Computed values

hybrid DFT (HSE06) run on orthorhombic Bi2MoO6 in Pca2_1 finished: calculated band gap = 3.21 eV; vs measured: optical gap = 2.66 eV (powder, diffuse reflectance Tauc plot)